Relaxed structures from a DFT study of interstitial Be at the Ga core of the 30° Shockley partial in GaAs (F-43m)

They can include metastable forms and reference structures, such as a clean host or a free molecule. Learned potentials proposed many of the starting structures, and made any amorphous part.

The defect in the dipole's cell (As288BeGa288, charge +1, net moment 1 μB), relaxed in r2SCAN:
577
Lattice="21.4436 -19.6645 0.9696 20.3312 19.6645 -0.8532 0 0 16.0337" pbc="T T T"
As 12.492 9.4 -0.354
Ga 28.727 10.217 -0.272
As 17.192 6.13 -0.181
Ga 26.449 6.948 -0.194
As 19.485 9.395 -0.158
As 26.425 9.393 -0.199
Ga 14.824 10.211 -0.229
Ga 21.8 10.21 -0.15
As 14.848 12.678 -0.198
As 21.912 2.852 -0.066
Ga 17.256 3.677 -0.117
Ga 24.208 3.676 -0.087
As 24.149 6.125 -0.143
Ga 19.509 6.941 -0.146
As 21.804 12.663 -0.115
Ga 17.182 13.483 -0.123
Ga 24.115 13.48 -0.14
As 24.136 15.932 -0.064
Ga 15.212 0.405 0.048
As 17.24 15.943 -0.03
Ga 19.574 16.777 -0.007
As 12.966 -0.464 0.118
Ga 22.046 0.402 0.056
Ga 12.99 -2.924 0.284
Ga 26.854 -2.876 0.258
As 29.298 -6.939 0.41
As 31.659 -3.591 0.414
Ga 10.735 -6.307 0.475
Ga 31.628 -6.088 0.504
As 10.758 -3.901 0.48
As 8.397 -7.016 0.609
Ga 6.104 -2.903 0.736
Ga 34.037 -2.877 0.86
As 6.136 -0.432 0.896
Ga 3.899 0.439 0.984
As 41.183 -0.423 1.124
Ga 38.902 0.419 1.199
As 4.219 2.882 1.216
As 34.404 -0.452 1.334
Ga 32.268 0.655 1.332
Ga 6.588 3.676 1.288
As 6.637 6.137 1.382
Ga 34.538 3.785 1.509
As 34.544 6.213 1.545
Ga 8.983 6.921 1.562
Ga 11.326 10.242 1.624
As 11.427 2.803 1.682
As 32.237 3.04 1.704
As 13.688 6.125 1.724
Ga 29.906 6.992 1.712
As 29.898 9.428 1.715
As 9.582 -0.628 1.778
Ga 13.742 3.665 1.798
As 27.617 6.141 1.802
Ga 16.013 6.941 1.808
As 15.998 9.4 1.788
As 22.959 9.394 1.849
Ga 18.323 10.21 1.844
Ga 25.267 10.21 1.814
As 25.265 12.657 1.845
As 18.433 2.856 1.911
As 25.376 2.856 1.922
Ga 20.739 3.674 1.924
Ga 27.659 3.693 1.854
As 20.676 6.126 1.866
Ga 22.984 6.944 1.859
As 18.338 12.667 1.88
Ga 20.659 13.486 1.901
As 30.179 -0.383 2.011
As 20.706 15.941 1.984
Ga 23.024 16.775 1.968
As 16.301 -0.42 2.097
As 23.232 -0.419 2.071
Ga 11.773 0.385 2.053
Ga 18.588 0.407 2.062
Ga 25.529 0.408 2.055
As 18.728 -16.783 2.223
Ga 21.048 -15.953 2.188
As 21.049 -3.683 2.199
Ga 16.416 -2.872 2.214
Ga 23.359 -2.87 2.205
As 21.109 -13.498 2.262
Ga 16.52 -12.651 2.319
Ga 23.433 -12.682 2.273
As 16.512 -10.209 2.342
As 23.455 -10.224 2.299
Ga 18.822 -9.398 2.299
Ga 25.781 -9.413 2.345
As 25.776 -6.952 2.316
As 18.797 -6.949 2.281
Ga 21.108 -6.136 2.266
As 14.127 -3.713 2.299
As 28.071 -3.668 2.297
Ga 30.4 -2.83 2.348
Ga 14.165 -6.162 2.35
Ga 28.102 -6.134 2.387
Ga 9.565 -3.015 2.415
As 30.448 -10.263 2.491
Ga 11.883 -9.445 2.471
As 11.874 -7.013 2.492
As 32.79 -6.941 2.548
Ga 7.239 -6.196 2.627
As 7.254 -3.755 2.685
Ga 35.131 -6.163 2.773
Ga 7.494 0.398 2.787
As 35.182 -3.7 2.878
Ga 37.536 -2.889 2.955
As 2.812 -0.426 2.984
Ga 0.54 0.422 3.045
As 37.749 -0.429 3.198
As 7.801 2.818 3.279
Ga 35.489 0.444 3.36
As 35.626 2.905 3.487
Ga 10.178 3.583 3.616
As 10.163 6.07 3.595
Ga 33.383 6.998 3.573
Ga 31.074 3.773 3.749
As 31.073 6.204 3.697
Ga 12.491 6.923 3.703
As 12.494 9.401 3.654
Ga 28.732 10.24 3.728
As 14.933 2.852 3.845
As 17.189 6.128 3.829
Ga 26.451 6.959 3.809
As 26.43 9.406 3.806
Ga 14.825 10.211 3.782
As 14.85 12.675 3.813
As 21.91 2.855 3.938
As 28.818 2.888 3.858
Ga 17.25 3.672 3.895
Ga 24.204 3.682 3.915
As 24.151 6.132 3.861
Ga 19.507 6.941 3.863
As 19.488 9.396 3.85
Ga 21.804 10.214 3.858
As 21.816 12.669 3.893
Ga 17.181 13.484 3.887
Ga 24.131 13.492 3.868
As 24.178 15.947 3.94
Ga 29.022 0.446 4.033
As 17.237 15.941 3.979
Ga 19.569 16.772 4.006
As 12.792 -0.441 4.138
As 19.76 -0.418 4.07
As 26.724 -0.409 4.069
Ga 15.091 0.404 4.067
Ga 22.048 0.404 4.051
As 22.185 -16.782 4.184
Ga 24.52 -15.956 4.199
Ga 17.601 -15.942 4.248
As 17.577 -3.69 4.222
As 24.546 -3.683 4.229
Ga 19.876 -2.869 4.191
As 17.649 -13.49 4.31
As 24.587 -13.5 4.279
Ga 19.963 -12.673 4.276
Ga 26.922 -12.694 4.346
As 19.974 -10.219 4.301
Ga 22.292 -9.405 4.3
As 15.329 -6.962 4.347
As 22.276 -6.95 4.279
Ga 17.632 -6.14 4.285
Ga 24.596 -6.139 4.305
Ga 12.948 -2.891 4.288
Ga 26.864 -2.861 4.266
As 13.05 -10.237 4.448
As 26.951 -10.23 4.362
Ga 15.352 -9.407 4.358
As 29.294 -6.942 4.418
As 31.645 -3.601 4.423
Ga 29.284 -9.42 4.469
Ga 10.688 -6.154 4.481
Ga 31.62 -6.087 4.514
As 10.656 -3.695 4.483
As 8.39 -6.986 4.615
Ga 6.169 -2.897 4.74
As 6.376 -0.435 4.84
Ga 33.994 -2.803 4.857
Ga 4.066 0.411 4.949
As 41.162 -0.429 5.146
As 34.103 -0.344 5.218
Ga 38.889 0.419 5.214
As 4.248 2.868 5.216
Ga 6.607 3.659 5.285
As 6.649 6.127 5.378
Ga 34.484 3.765 5.507
Be 32.204 0.686 5.632
As 34.528 6.197 5.556
Ga 8.99 6.916 5.566
Ga 11.327 10.242 5.632
As 11.4 2.797 5.699
As 32.23 2.874 5.679
As 13.682 6.116 5.736
Ga 29.898 7.017 5.699
As 29.891 9.448 5.715
Ga 13.725 3.651 5.814
Ga 27.641 3.709 5.849
As 27.611 6.155 5.805
Ga 16.008 6.937 5.818
As 15.998 9.397 5.797
Ga 25.266 10.21 5.822
As 18.432 2.856 5.919
As 25.362 2.86 5.922
Ga 20.738 3.673 5.931
As 20.677 6.125 5.874
Ga 22.985 6.942 5.866
As 22.959 9.392 5.858
Ga 18.323 10.209 5.852
As 18.343 12.667 5.886
As 25.263 12.655 5.858
Ga 20.665 13.488 5.907
As 30.293 -0.328 6.034
Ga 18.582 0.407 6.049
Ga 25.49 0.408 6.028
As 20.72 15.944 5.987
Ga 23.041 16.782 5.967
As 16.294 -0.419 6.07
As 23.203 -0.422 6.068
Ga 11.599 0.37 6.133
As 18.728 -16.784 6.232
Ga 21.047 -15.951 6.2
As 21.042 -3.686 6.209
Ga 16.402 -2.869 6.212
Ga 23.35 -2.872 6.208
As 21.109 -13.497 6.271
Ga 16.505 -12.662 6.328
Ga 23.432 -12.677 6.283
As 23.456 -10.22 6.307
Ga 18.816 -9.401 6.309
As 18.79 -6.951 6.293
As 25.78 -6.948 6.324
Ga 14.159 -6.149 6.349
Ga 21.102 -6.138 6.275
As 14.111 -3.701 6.29
As 28.08 -3.658 6.303
Ga 30.398 -2.781 6.341
As 16.505 -10.216 6.355
Ga 25.783 -9.41 6.354
Ga 28.107 -6.126 6.395
As 30.45 -10.268 6.497
Ga 11.877 -9.427 6.451
As 11.863 -6.992 6.452
As 32.789 -6.942 6.552
Ga 7.235 -6.196 6.648
Ga 9.536 -2.968 6.572
As 7.24 -3.761 6.726
Ga 35.123 -6.145 6.769
As 35.167 -3.675 6.855
As 2.868 -0.418 6.941
Ga 7.41 0.402 6.943
Ga 37.523 -2.882 6.954
As 9.579 -0.604 7.043
Ga 0.58 0.418 7.017
As 37.666 -0.418 7.174
Ga 35.373 0.447 7.225
As 7.768 2.834 7.305
As 35.606 2.896 7.472
Ga 10.156 3.579 7.631
Ga 31.05 3.787 7.621
As 10.159 6.068 7.608
Ga 33.37 7.015 7.57
As 31.06 6.217 7.676
Ga 12.487 6.923 7.712
As 12.494 9.401 7.662
Ga 28.726 10.23 7.739
As 28.798 2.897 7.844
As 17.191 6.129 7.837
Ga 26.446 6.957 7.817
As 26.425 9.401 7.816
Ga 14.824 10.217 7.786
As 14.847 12.686 7.81
Ga 28.914 0.447 7.89
As 14.939 2.844 7.853
As 21.905 2.852 7.949
Ga 17.247 3.675 7.902
Ga 24.2 3.677 7.922
As 24.147 6.127 7.871
Ga 19.508 6.941 7.871
As 19.488 9.395 7.858
Ga 21.803 10.212 7.867
As 21.811 12.666 7.902
Ga 17.183 13.488 7.889
Ga 24.123 13.488 7.877
As 26.652 -0.418 8.039
As 17.242 15.947 7.973
As 24.158 15.94 7.952
Ga 19.578 16.779 8.004
As 12.899 -0.437 8.12
As 19.731 -0.416 8.082
Ga 15.159 0.395 8.073
Ga 22.03 0.402 8.06
As 22.196 -16.786 8.185
Ga 17.588 -15.951 8.248
Ga 24.532 -15.962 8.198
As 17.56 -3.683 8.23
As 24.535 -3.69 8.233
Ga 19.863 -2.866 8.198
As 17.642 -13.498 8.315
As 24.592 -13.505 8.28
Ga 19.958 -12.679 8.282
Ga 26.929 -12.706 8.347
As 19.972 -10.225 8.307
Ga 22.289 -9.41 8.307
As 22.272 -6.956 8.285
Ga 17.62 -6.134 8.293
Ga 24.59 -6.146 8.31
Ga 12.952 -2.891 8.299
Ga 26.847 -2.867 8.257
As 26.953 -10.238 8.367
Ga 15.341 -9.399 8.364
As 15.313 -6.952 8.354
As 29.292 -6.947 8.426
As 31.639 -3.605 8.419
As 13.031 -10.209 8.453
Ga 29.284 -9.425 8.474
Ga 10.727 -6.253 8.498
Ga 31.62 -6.094 8.519
As 10.717 -3.848 8.502
As 8.398 -7.002 8.626
Ga 6.128 -2.874 8.756
Ga 33.992 -2.852 8.863
As 6.213 -0.411 8.925
Ga 3.961 0.422 8.991
As 41.174 -0.419 9.124
As 34.213 -0.395 9.248
Ga 38.877 0.417 9.176
As 4.229 2.875 9.232
Ga 6.593 3.669 9.3
As 6.642 6.132 9.396
Ga 34.504 3.766 9.498
As 34.531 6.199 9.55
As 32.178 3.058 9.634
Ga 8.986 6.915 9.576
Ga 11.327 10.238 9.64
As 11.414 2.792 9.705
As 13.684 6.12 9.742
Ga 29.902 7.001 9.701
As 29.894 9.436 9.724
Ga 13.726 3.658 9.815
Ga 27.644 3.708 9.85
As 27.612 6.153 9.815
Ga 16.009 6.939 9.824
As 15.997 9.4 9.801
Ga 25.266 10.209 9.832
As 30.002 -0.434 9.92
Ga 32.139 0.665 9.924
As 18.428 2.854 9.93
As 25.366 2.86 9.932
Ga 20.735 3.671 9.942
As 20.675 6.123 9.884
Ga 22.983 6.941 9.875
As 22.958 9.391 9.868
Ga 18.322 10.21 9.858
As 18.34 12.668 9.891
As 25.263 12.656 9.865
Ga 20.661 13.488 9.914
As 9.51 -0.612 9.961
Ga 25.495 0.41 10.035
As 20.713 15.944 9.995
Ga 23.033 16.778 9.979
As 16.271 -0.417 10.122
As 23.209 -0.423 10.074
Ga 11.695 0.362 10.1
Ga 18.568 0.405 10.082
As 18.723 -16.789 10.229
Ga 21.047 -15.959 10.2
As 21.042 -3.687 10.212
Ga 16.397 -2.868 10.233
Ga 23.351 -2.874 10.215
As 21.107 -13.504 10.275
Ga 16.507 -12.658 10.33
Ga 23.432 -12.688 10.287
As 23.451 -10.231 10.314
Ga 18.816 -9.402 10.312
As 18.791 -6.952 10.294
As 25.766 -6.963 10.331
Ga 21.102 -6.139 10.28
As 14.104 -3.696 10.313
As 28.042 -3.688 10.306
Ga 30.361 -2.856 10.338
As 16.505 -10.214 10.354
Ga 25.777 -9.423 10.358
Ga 28.09 -6.151 10.401
Ga 14.153 -6.146 10.369
As 30.449 -10.268 10.506
Ga 11.877 -9.427 10.487
As 11.86 -6.991 10.514
Ga 9.546 -2.962 10.484
As 32.792 -6.945 10.559
Ga 7.235 -6.192 10.645
As 7.25 -3.757 10.712
Ga 35.129 -6.157 10.779
As 35.179 -3.686 10.866
Ga 7.524 0.392 10.919
Ga 37.54 -2.897 10.959
As 2.833 -0.422 10.988
Ga 0.552 0.42 11.041
As 37.741 -0.437 11.185
Ga 35.47 0.41 11.267
As 7.781 2.831 11.312
As 35.604 2.878 11.474
Ga 10.156 3.576 11.627
As 10.161 6.066 11.616
Ga 33.388 6.994 11.577
Ga 31.035 3.831 11.667
As 31.061 6.246 11.709
Ga 12.488 6.919 11.72
As 12.493 9.398 11.672
Ga 28.732 10.234 11.744
As 17.185 6.124 11.846
Ga 26.451 6.956 11.828
As 26.43 9.403 11.826
Ga 14.824 10.209 11.794
As 14.85 12.675 11.819
Ga 28.884 0.44 11.912
As 14.924 2.844 11.862
As 28.803 2.891 11.856
Ga 17.243 3.667 11.914
Ga 24.208 3.679 11.933
As 24.151 6.129 11.88
Ga 19.505 6.938 11.88
As 19.485 9.394 11.866
Ga 21.802 10.212 11.875
As 21.812 12.668 11.91
Ga 17.183 13.478 11.899
Ga 24.126 13.49 11.885
As 21.913 2.853 11.957
As 17.241 15.936 11.986
As 24.169 15.946 11.962
Ga 19.571 16.773 12.013
As 19.763 -0.42 12.082
As 26.633 -0.427 12.076
Ga 15.064 0.397 12.108
Ga 22.052 0.403 12.068
As 22.186 -16.785 12.195
Ga 17.589 -15.953 12.249
Ga 24.522 -15.958 12.208
As 17.576 -3.692 12.233
As 24.531 -3.694 12.244
Ga 19.875 -2.871 12.206
As 12.751 -0.439 12.201
As 17.64 -13.5 12.319
As 24.587 -13.502 12.293
Ga 19.958 -12.681 12.287
As 19.969 -10.226 12.313
Ga 22.287 -9.413 12.314
As 22.269 -6.958 12.293
Ga 24.588 -6.151 12.319
Ga 17.632 -6.141 12.3
Ga 12.938 -2.885 12.319
Ga 26.845 -2.876 12.276
Ga 26.923 -12.696 12.357
As 26.95 -10.231 12.377
Ga 15.353 -9.408 12.37
As 15.328 -6.963 12.356
As 29.292 -6.945 12.433
As 31.638 -3.604 12.425
Ga 32.255 0.701 12.37
As 13.051 -10.241 12.457
Ga 29.284 -9.424 12.483
Ga 10.683 -6.151 12.52
Ga 31.622 -6.099 12.525
As 10.646 -3.692 12.536
As 8.388 -6.992 12.632
Ga 6.159 -2.906 12.759
Ga 34.002 -2.876 12.876
As 6.334 -0.441 12.907
Ga 4.036 0.415 12.991
As 41.166 -0.427 13.139
Ga 38.897 0.426 13.199
As 4.238 2.873 13.236
Ga 6.593 3.678 13.3
As 34.275 -0.417 13.355
As 6.642 6.139 13.4
Ga 34.537 3.753 13.516
As 34.532 6.187 13.567
Ga 8.986 6.919 13.581
Ga 11.327 10.241 13.648
As 11.379 2.777 13.728
As 32.215 2.983 13.679
Ga 29.889 7.019 13.723
As 29.892 9.446 13.735
Ga 13.716 3.637 13.83
As 13.673 6.105 13.754
As 27.612 6.143 13.827
Ga 16.002 6.93 13.834
As 15.993 9.393 13.812
Ga 25.265 10.204 13.84
As 30.13 -0.395 13.942
As 18.437 2.855 13.935
As 25.371 2.859 13.946
Ga 20.742 3.672 13.949
Ga 27.655 3.694 13.875
As 20.677 6.124 13.891
Ga 22.985 6.94 13.884
As 22.957 9.39 13.876
Ga 18.319 10.206 13.868
As 25.257 12.649 13.877
As 18.337 12.664 13.904
Ga 20.659 13.486 13.922
As 20.707 15.943 14.004
Ga 23.025 16.78 13.983
As 16.317 -0.426 14.081
As 23.204 -0.424 14.095
Ga 18.601 0.406 14.066
Ga 25.487 0.41 14.069
As 18.72 -16.78 14.239
Ga 21.043 -15.951 14.209
As 21.043 -3.689 14.225
Ga 16.415 -2.876 14.23
Ga 23.352 -2.876 14.229
As 21.107 -13.498 14.284
Ga 16.511 -12.666 14.341
Ga 23.431 -12.679 14.296
As 23.453 -10.222 14.322
Ga 18.818 -9.406 14.324
As 18.792 -6.955 14.307
As 25.775 -6.953 14.341
Ga 21.103 -6.142 14.291
As 14.126 -3.714 14.3
As 28.064 -3.669 14.32
Ga 11.619 0.367 14.26
As 16.506 -10.22 14.367
Ga 25.781 -9.414 14.369
Ga 14.168 -6.162 14.366
Ga 28.103 -6.138 14.412
Ga 30.396 -2.847 14.365
As 30.449 -10.265 14.515
Ga 11.884 -9.447 14.466
As 11.875 -7.016 14.465
As 32.792 -6.942 14.569
Ga 9.528 -3.015 14.643
Ga 7.232 -6.215 14.664
As 7.226 -3.778 14.748
Ga 35.134 -6.168 14.788
As 35.189 -3.7 14.878
Ga 32.18 0.681 14.919
Ga 37.546 -2.898 14.971
As 2.829 -0.418 14.965
Ga 0.549 0.423 15.035
Ga 7.334 0.422 14.996
As 37.771 -0.438 15.194
As 9.51 -0.622 15.267
As 7.754 2.845 15.323
Ga 35.528 0.439 15.38
As 35.621 2.898 15.506
As 10.152 6.074 15.626
Ga 33.389 7.007 15.593
Ga 10.148 3.59 15.65
As 31.067 6.239 15.702
Ga 12.485 6.922 15.728
Ga 31.049 3.822 15.77
As 14.946 2.846 15.868
As 28.818 2.869 15.877
Ga 28.94 0.412 16.019
As 19.749 -0.416 16.101
As 26.664 -0.428 16.08
As 22.185 -16.782 16.201
Ga 24.521 -15.956 16.213
As 17.573 -3.688 16.246
Ga 19.874 -2.867 16.217
Ga 17.605 -15.945 16.27
As 17.647 -13.494 16.333
As 24.587 -13.499 16.298
Ga 19.963 -12.676 16.299
As 19.974 -10.223 16.324
Ga 22.291 -9.409 16.324
As 22.274 -6.955 16.303
Ga 17.63 -6.139 16.31
Ga 24.593 -6.146 16.329
As 24.538 -3.691 16.254
Ga 26.924 -12.697 16.367
As 26.952 -10.23 16.387
Ga 15.35 -9.406 16.381
As 15.325 -6.961 16.369
As 13.041 -10.221 16.468
Ga 29.286 -9.419 16.493
